Calculated properties

Task: estimate the r2SCAN result for Sc4OsCd3 [#123].
Answer: mean Sc Bader volume 12.2 Å³, mean Os Bader volume 27.5 Å³ and mean Cd Bader volume 29.1 Å³

Q: What does r2SCAN give for Ta2Nb3W2 [#12]?
A: The mean Ta Bader volume is 16.9 Å³, the mean Nb Bader volume is 16.0 Å³ and the mean W Bader volume is 19.8 Å³.

Task: estimate the r²SCAN+rVV10 result for BaYTe2 [#160].
Answer: mean Ba Bader volume 30.9 Å³, mean Y Bader volume 17.4 Å³ and mean Te Bader volume 45.7 Å³

Q: What does r2SCAN give for Sc4PSe3 [#139]?
A: The mean Sc Bader volume is 11.2 Å³, the mean P Bader volume is 28.6 Å³ and the mean Se Bader volume is 28.8 Å³.

Task: estimate the r2SCAN result for MgPd2Cu2 [C2/m].
Answer: mean Mg Bader volume 5.3 Å³, mean Pd Bader volume 18.7 Å³ and mean Cu Bader volume 13.5 Å³

Q: What does r2SCAN give for V5Cr4Ga [#123]?
A: The mean V Bader volume is 11.6 Å³, the mean Cr Bader volume is 14.0 Å³ and the mean Ga Bader volume is 16.5 Å³.

Task: estimate the r²SCAN+rVV10 result for K2USb2S6 [#12].
Answer: mean K Bader volume 21.9 Å³, mean U Bader volume 19.9 Å³, mean Sb Bader volume 20.4 Å³ and mean S Bader volume 32.5 Å³

Task: estimate the r2SCAN result for Cs4UO2(CO3)3 [C2/c].
Answer: mean Cs Bader volume 35.6 Å³, mean U Bader volume 14.2 Å³, mean C Bader volume 3.5 Å³ and mean O Bader volume 16.7 Å³

Task: estimate the r²SCAN+rVV10 result for BaNiSb [#198].
Answer: mean Ba Bader volume 28.3 Å³, mean Ni Bader volume 19.6 Å³ and mean Sb Bader volume 33.2 Å³

Q: What does r2SCAN give for ZrRhPdGa [#119]?
A: The mean Zr Bader volume is 12.6 Å³, the mean Rh Bader volume is 18.7 Å³, the mean Pd Bader volume is 17.9 Å³ and the mean Ga Bader volume is 14.2 Å³.

Q: What does r2SCAN give for Y6PtAu5 [#71]?
A: The mean Y Bader volume is 15.4 Å³, the mean Pt Bader volume is 30.9 Å³ and the mean Au Bader volume is 29.9 Å³.

Task: estimate the r2SCAN result for CoAsTe [#61].
Answer: mean Co Bader volume 11.8 Å³, mean As Bader volume 18.8 Å³ and mean Te Bader volume 23.9 Å³

Task: estimate the r²SCAN+rVV10 result for C14H12O6S3 [#15].
Answer: mean C Bader volume 8.9 Å³, mean H Bader volume 6.6 Å³, mean O Bader volume 16.9 Å³ and mean S Bader volume 17.7 Å³

Task: estimate the r2SCAN result for FeNi4Cu2 [#12].
Answer: mean Fe Bader volume 10.2 Å³, mean Ni Bader volume 11.1 Å³ and mean Cu Bader volume 10.9 Å³

Task: estimate the r2SCAN result for Ba3ZrOs2O9 [#194].
Answer: mean Ba Bader volume 21.8 Å³, mean Zr Bader volume 10.0 Å³, mean Os Bader volume 11.3 Å³ and mean O Bader volume 12.4 Å³

Q: What does r²SCAN+rVV10 give for La2EuGe2S8 [Cc]?
A: The mean La Bader volume is 21.3 Å³, the mean Eu Bader volume is 21.0 Å³, the mean Ge Bader volume is 12.0 Å³ and the mean S Bader volume is 29.0 Å³.